- Ti–O bond rupture upon HF2⁻ attack on the Ti-silicate model compound Ti(OH)3-OSi(OH)3 in aqueous media, 3 additional explicit water molecules, 1 M etchant, alternative to the lowest pathway found, incoming group binds to the metal first: PBE0-D3(BJ)/SMD//B3LYP-D4 (remark: this method missed its lab check; the metal has fewer neighbors than in many solids, so may react far more easily than its film; the metal may hold too few waters; ωB97M-V's barriers on metals are below measured ones; forms with a further bridge, which can be much lower, were left out) largest free energy barrier at 25 °C measured from the reactants or any preceding minimum 49.8 kJ mol⁻¹
- cleavage of the Si–C bond in Si(OH)3-C(SiH3)3 (model cluster for SiC or SiCO) by aqueous F⁻, associative attack at 1 molar etchant, with 3 more water molecules included explicitly: r2SCAN-D4/SMD//B3LYP-D4 (remark: this method missed its lab check) largest free energy barrier at 25 °C measured from the reactants or any preceding minimum 70.4 kJ mol⁻¹, decadic logarithm of the Eyring–Polanyi rate per bond in s⁻¹ at 25 °C with etchant at 1 mol dm⁻³ 0.5
- cleavage of the Si–Si bond in the Si cluster model Si(SiH3)2(OH)-SiH3 by aqueous H2F3⁻, associative attack at 1 molar etchant, with 3 more water molecules included explicitly: PBE0-D3(BJ)/SMD//B3LYP-D4 (remark: this method missed its lab check) largest free energy barrier at 25 °C measured from the reactants or any preceding minimum 83.3 kJ mol⁻¹, decadic logarithm of the Eyring–Polanyi rate per bond in s⁻¹ at 25 °C with etchant at 1 mol dm⁻³ -1.8
- aqueous cleavage of the Si-Si bond of SiH3-SiH3 (a cluster model of silicon) by F⁻ with NH4⁺, associative route in 1 M pre-associated etchant with 3 extra explicit solvent waters, an alternative to the lowest-lying route located: LC-ωPBE-D3(BJ)/SMD//B3LYP-D4 (remark: this method missed its lab check; rough, as a constrained structure stands in for a saddle) largest free energy barrier at 25 °C measured from the reactants or any preceding minimum 117.3 kJ mol⁻¹
- the aqueous cleavage of the Ge-N bond of Ge(OH)3-NH2 (a cluster model of the oxidised surface of a nitride of Ge) by HF2⁻, 3 further explicit waters, etchant at 1 mol/L, an alternative to the lowest path found, associative path: ωB97M-V/SMD//B3LYP-D4 (remark: this method missed its lab check) largest free energy barrier at 25 °C measured from the reactants or any preceding minimum 33.4 kJ mol⁻¹
- aqueous cleavage of the Si-O bond of Si(OSi(OH)3)2(OH)-OSi(OH)3 (a cluster model of SiO2) by acid hydrolysis with H3O⁺, associative attack at 1 molar etchant, with 3 more water molecules included explicitly: ωB97M-V/C-PCM//B3LYP-D4 (remark: this method missed its lab check; probably too high, as the hydronium must stay beside the bond) largest free energy barrier at 25 °C measured from the reactants or any preceding minimum 99.5 kJ mol⁻¹, decadic logarithm of the Eyring–Polanyi rate per bond in s⁻¹ at 25 °C with etchant at 1 mol dm⁻³ -4.6
- the aqueous cleavage of the Ti-N bond of Ti(OH)3-NHTi(OH)3 (a cluster model of the oxidised surface of a nitride of Ti) by H3PO4, 3 further explicit waters, etchant at 1 mol/L, a path on which the metal first binds the new group: r2SCAN-D4/SMD//B3LYP-D4 (remark: this method missed its lab check; the metal has fewer neighbors than in many solids, so may react far more easily than its film; the metal may hold too few waters; ωB97M-V's barriers on metals are below measured ones; forms with a further bridge, which can be much lower, were left out) largest free energy barrier at 25 °C measured from the reactants or any preceding minimum 36.8 kJ mol⁻¹, decadic logarithm of the Eyring–Polanyi rate per bond in s⁻¹ at 25 °C with etchant at 1 mol dm⁻³ 6.4
- attack of water on silicon (modeled by the Si(SiH3)3-H cluster), aided by NH3(aq), with rupture of the Si–H bond, associative attack at 1 molar etchant, with 3 more water molecules included explicitly: PBE0-D3(BJ)/SMD//B3LYP-D4 (remark: this method missed its lab check) largest free energy barrier at 25 °C measured from the reactants or any preceding minimum 95.5 kJ mol⁻¹, decadic logarithm of the Eyring–Polanyi rate per bond in s⁻¹ at 25 °C with etchant at 1 mol dm⁻³ -3.9
- aqueous etching reaction in which HF acts with HCl to split the Si–N bond of SiF3-NHSiH3 (a model cluster for Si3N4), microsolvated by 3 additional H2O, c(preassociated etchant) = 1 mol/L, associative path: PBE0-D3(BJ)/SMD//B3LYP-D4 (remark: this method missed its lab check; ωB97M-V's Si-N barriers are far below those from measured etch rates) largest free energy barrier at 25 °C measured from the reactants or any preceding minimum 59.3 kJ mol⁻¹, base-10 logarithm of the per-bond Eyring rate in s⁻¹ at 25 °C and a pre-associated etchant concentration of 1 mol L⁻¹ 2.4
- Si–N bond cleavage in the silicon oxynitride cluster model Si(OSiH3)2(OH)-NHSiH3 by HF in aqueous solution, associative attack at 1 molar etchant, with 3 more water molecules included explicitly: LC-ωPBE-D3(BJ)/SMD//B3LYP-D4 (remark: this method missed its lab check; ωB97M-V's Si-N barriers are far below those from measured etch rates) largest free energy barrier at 25 °C measured from the reactants or any preceding minimum 56.2 kJ mol⁻¹, decadic logarithm of the Eyring–Polanyi rate per bond in s⁻¹ at 25 °C with etchant at 1 mol dm⁻³ 3.0
- aqueous cleavage of the In-O bond of In(OH)2(H2O)-OGa(OH)2(H2O) (a cluster model of an oxide of In, Ga, Zn or Sn, such as IGZO or ITO) by HF with H3O⁺, 3 extra explicit H2O, [etchant] = 1 M (pre-associated), not the lowest path found, metal first coordinates the incoming group: LC-ωPBE-D3(BJ)/SMD//B3LYP-D4 (remark: this method missed its lab check; the metal has fewer neighbors than in many solids, so may react far more easily than its film; the metal may hold too few waters; ωB97M-V's barriers on metals are below measured ones; forms with a further bridge, which can be much lower, were left out) largest free energy barrier at 25 °C measured from the reactants or any preceding minimum 52.1 kJ mol⁻¹
- wet-etch step in which aqueous F⁻ breaks the Si-Ge bond of the SiGe cluster model Si(SiH3)2(OH)-GeH3, 3 added explicit waters, c(etchant) = 1 mol/L, direct no-adduct path instead of the lowest path located: PBE0-D3(BJ)/SMD//B3LYP-D4 (remark: this method missed its lab check; ωB97M-V's barriers for Ge and SiGe are far above those from measured etch rates) largest free energy barrier at 25 °C measured from the reactants or any preceding minimum 63.9 kJ mol⁻¹
- reaction of HCl with GaCl2(H2O)–SbH2 (model compound for GaSb) that cleaves the Ga–Sb linkage in aqueous solution, 3 additional explicit water molecules, 1 M preassociated etchant, incoming ligand binds to the metal first: ωB97M-V/C-PCM//B3LYP-D4 (remark: this method missed its lab check; the metal has fewer neighbors than in many solids, so may react far more easily than its film; the metal may hold too few waters; ωB97M-V's barriers on metals are below measured ones) largest free energy barrier at 25 °C measured from the reactants or any preceding minimum 82.3 kJ mol⁻¹, base-10 logarithm of the per-bond Eyring rate in s⁻¹ at 25 °C and a pre-associated etchant concentration of 1 mol L⁻¹ -1.6
- the aqueous cleavage of the Ge-Si bond of Ge(SiH3)(OH)2-SiH3 (a cluster model of SiGe) by HF, 3 further explicit waters, etchant at 1 mol/L, an alternative to the lowest path found, direct path with no adduct: ωB97M-V/C-PCM//B3LYP-D4 (remark: this method missed its lab check; ωB97M-V's barriers for Ge and SiGe are far above those from measured etch rates) largest free energy barrier at 25 °C measured from the reactants or any preceding minimum 157.5 kJ mol⁻¹
- aqueous-phase hydrolysis of the Si-O linkage by water in the Si(OH)2F-OSi(OH)3 cluster representing SiO2, alternative associative route rather than the lowest found, in neat water with 3 additional explicit waters: LC-ωPBE-D3(BJ)/SMD//B3LYP-D4 (remark: this method missed its lab check) largest free energy barrier at 25 °C measured from the reactants or any preceding minimum 54.5 kJ mol⁻¹
- water-induced splitting of the Si–N linkage of Si(NHSiH3)F2-NHSiH3 (a molecular model of silicon nitride) in aqueous media, associative route in pure H₂O, 3 explicit waters in addition to the reactants: PBE0-D3(BJ)/SMD//B3LYP-D4 (remark: this method missed its lab check; ωB97M-V's Si-N barriers are far below those from measured etch rates) largest free energy barrier at 25 °C measured from the reactants or any preceding minimum 37.9 kJ mol⁻¹, log₁₀(k_TST/s⁻¹) per bond (pure H₂O, 25 °C) 6.2
- the aqueous oxidation of the Si-Si bond of Si(OH)F2-SiH3 (a cluster model of silicon) by H2O2, 3 further explicit waters, etchant at 1 mol/L, multistep oxidation: DLPNO-CCSD(T)/CBS//B3LYP-D4 plus ωB97M-V/SMD solvation (remark: this method missed its lab check) largest free energy barrier at 25 °C measured from the reactants or any preceding minimum 78.7 kJ mol⁻¹, decadic logarithm of the Eyring–Polanyi rate per bond in s⁻¹ at 25 °C with etchant at 1 mol dm⁻³ -1.0
- the aqueous cleavage of the Si-O bond of Si(OH)3-OGe(OH)3 (a cluster model of SiGe's oxide) by water, 3 further explicit waters, in pure water, associative path: PBE0-D3(BJ)/SMD//B3LYP-D4 (remark: this method missed its lab check) largest free energy barrier at 25 °C measured from the reactants or any preceding minimum 75.1 kJ mol⁻¹, log₁₀(k_TST/s⁻¹) per bond (pure H₂O, 25 °C) -0.4
- reaction of HF with Ge(GeH3)2(OH)–SiH3 (model compound for SiGe) that cleaves the Ge–Si linkage in aqueous solution, direct mechanism with no adduct intermediate, 3 additional explicit waters, etchant concentration 1 mol/L: r2SCAN-D4/SMD//B3LYP-D4 (remark: this method missed its lab check; ωB97M-V's barriers for Ge and SiGe are far above those from measured etch rates) largest free energy barrier at 25 °C measured from the reactants or any preceding minimum 146.6 kJ mol⁻¹, decadic logarithm of the Eyring–Polanyi rate per bond in s⁻¹ at 25 °C with etchant at 1 mol dm⁻³ -12.9
- aqueous cleavage of the Hf-O bond of Hf(OH)3-OHf(OH)3 (a cluster model of HfO2) by oxalic acid, 1 M etchant, 3 more waters treated explicitly, bond from the metal to the incoming group forms first: r2SCAN-D4/SMD//B3LYP-D4 (remark: this method missed its lab check; rough, as its top isn't a saddle; the metal has fewer neighbors than in many solids, so may react far more easily than its film; the metal may hold too few waters; ωB97M-V's barriers on metals are below measured ones; forms with a further bridge, which can be much lower, were left out) largest free energy barrier at 25 °C measured from the reactants or any preceding minimum 62.5 kJ mol⁻¹, decadic logarithm of the Eyring–Polanyi rate per bond in s⁻¹ at 25 °C with etchant at 1 mol dm⁻³ 1.8
- H3PO4-assisted aqueous reaction of H2O with the ring cluster Si(OH)2NH(SiH2NH)3 (a model of silicon nitride) that breaks the Si–N bond of Si(OH)2-NH, plus 3 explicit H2O, etchant conc. 1 M, proceeding associatively on a path other than the lowest found: PBE0-D3(BJ)/SMD//B3LYP-D4 (remark: this method missed its lab check; ωB97M-V's Si-N barriers are far below those from measured etch rates) largest free energy barrier at 25 °C measured from the reactants or any preceding minimum 51.1 kJ mol⁻¹
- aqueous-phase hydrolysis of the Y-O linkage by water in the Y(OH)2(H2O)-OY(OH)2(H2O) cluster representing Y2O3, hydrolysis in pure water, 3 additional explicit water molecules: ωB97M-V/SMD//B3LYP-D4 (remark: this method missed its lab check; rough, as its top isn't a saddle; the metal has fewer neighbors than in many solids, so may react far more easily than its film; the metal may hold too few waters; ωB97M-V's barriers on metals are below measured ones; forms with a further bridge, which can be much lower, were left out) largest free energy barrier at 25 °C measured from the reactants or any preceding minimum 38.9 kJ mol⁻¹, log₁₀(k_TST/s⁻¹) per bond (pure H₂O, 25 °C) 6.0
- the aqueous cleavage of the Si-Si bond of Si(OH)3-SiH3 (a cluster model of silicon) by OH⁻, 6 further explicit waters, etchant at 1 mol/L, associative path: ωB97M-V/SMD//B3LYP-D4 (remark: this method missed its lab check) largest free energy barrier at 25 °C measured from the reactants or any preceding minimum 55.3 kJ mol⁻¹, decadic logarithm of the Eyring–Polanyi rate per bond in s⁻¹ at 25 °C with etchant at 1 mol dm⁻³ 3.1, log_10 of the per-bond second-order Eyring rate constant (M⁻¹ s⁻¹) at 25 °C in the dilute limit 7.1
- aqueous-phase Si–C bond cleavage by H2O in SiF3-CH(SiH3)2 (SiC or SiCO cluster model), associative route in pure H₂O, 3 explicit waters in addition to the reactants: ωB97M-V/SMD//B3LYP-D4 (remark: this method missed its lab check) largest free energy barrier at 25 °C measured from the reactants or any preceding minimum 143.6 kJ mol⁻¹, log₁₀(k_TST/s⁻¹) per bond (pure H₂O, 25 °C) -12.4
- aqueous cleavage of the Si-N bond of Si(NH2)3-NH2 (a cluster model of silicon nitride) by water (helped by acetic acid), plus 3 explicit H2O, etchant conc. 1 M, proceeding associatively on a path other than the lowest found: r2SCAN-D4/SMD//B3LYP-D4 (remark: this method missed its lab check; ωB97M-V's Si-N barriers are far below those from measured etch rates) largest free energy barrier at 25 °C measured from the reactants or any preceding minimum 37.1 kJ mol⁻¹
- cleavage of the Ge–Ge bond in GeH(GeH3)F-GeH3 (Ge cluster model) by HF in aqueous solution, 3 added explicit waters, c(etchant) = 1 mol/L, direct no-adduct path instead of the lowest path located: PBE0-D3(BJ)/SMD//B3LYP-D4 (remark: this method missed its lab check; ωB97M-V's barriers for Ge and SiGe are far above those from measured etch rates) largest free energy barrier at 25 °C measured from the reactants or any preceding minimum 151.4 kJ mol⁻¹
- aqueous cleavage of the Si-Si bond of SiF-Si at a corner of a ten-atom cage cut from silicon and capped with H, as on a (111) face (a cluster model of silicon) by water, alternative associative route rather than the lowest found, in neat water with 3 additional explicit waters: ωB97M-V/SMD//B3LYP-D4 (remark: this method missed its lab check; rough, as a constrained structure stands in for a saddle) largest free energy barrier at 25 °C measured from the reactants or any preceding minimum 110.4 kJ mol⁻¹
- aqueous cleavage of the Zn-O bond of Zn(OH)(H2O)2-OGa(OH)2(H2O) (a cluster model of an oxide of In, Ga, Zn or Sn, such as IGZO or ITO) by oxalic acid, 3 additional explicit water molecules, 1 M etchant, alternative to the lowest pathway found, incoming group binds to the metal first: ωB97M-V/SMD//B3LYP-D4 (remark: this method missed its lab check; rough, as a constrained structure stands in for a saddle; the metal has fewer neighbors than in many solids, so may react far more easily than its film; the metal may hold too few waters; ωB97M-V's barriers on metals are below measured ones; forms with a further bridge, which can be much lower, were left out) largest free energy barrier at 25 °C measured from the reactants or any preceding minimum 29.4 kJ mol⁻¹
- Si–N bond cleavage by aqueous HF2⁻ in the silicon nitride cluster model Si(NH2)2F-NHSiH3, plus 4 explicit H2O, etchant conc. 1 M, proceeding associatively on a path other than the lowest found: LC-ωPBE-D3(BJ)/SMD//B3LYP-D4 (remark: this method missed its lab check; ωB97M-V's Si-N barriers are far below those from measured etch rates) largest free energy barrier at 25 °C measured from the reactants or any preceding minimum 52.2 kJ mol⁻¹
- reaction of H3PO4 with GaCl2(H2O)–PH2 (model compound for GaP) that cleaves the Ga–P linkage in aqueous solution, 1 M etchant, 3 more waters treated explicitly, bond from the metal to the incoming group forms first: LC-ωPBE-D3(BJ)/SMD//B3LYP-D4 (remark: this method missed its lab check; the metal has fewer neighbors than in many solids, so may react far more easily than its film; the metal may hold too few waters; ωB97M-V's barriers on metals are below measured ones) largest free energy barrier at 25 °C measured from the reactants or any preceding minimum 42.5 kJ mol⁻¹, decadic logarithm of the Eyring–Polanyi rate per bond in s⁻¹ at 25 °C with etchant at 1 mol dm⁻³ 5.3
- aqueous Si–F bond cleavage in Si(OH)3-F by H2O with the assistance of HF, plus 3 explicit H2O, etchant conc. 1 M, proceeding associatively on a path other than the lowest found: LC-ωPBE-D3(BJ)/SMD//B3LYP-D4 (remark: this method missed its lab check) largest free energy barrier at 25 °C measured from the reactants or any preceding minimum 79.6 kJ mol⁻¹
- acid hydrolysis of the Hf–O bond in the HfO2 cluster model Hf(OH)3-OHf(OH)3 by aqueous H3O⁺, no further explicit waters, etchant at 1 mol/L, hydrolysis: r2SCAN-D4/SMD//B3LYP-D4 (remark: this method missed its lab check; the metal has fewer neighbors than in many solids, so may react far more easily than its film; the metal may hold too few waters; with so few waters the separated reactants lie too high, so the etchant seems too reactive; ωB97M-V's barriers on metals are below measured ones; forms with a further bridge, which can be much lower, were left out) largest free energy barrier at 25 °C measured from the reactants or any preceding minimum 62.9 kJ mol⁻¹, decadic logarithm of the Eyring–Polanyi rate per bond in s⁻¹ at 25 °C with etchant at 1 mol dm⁻³ 1.8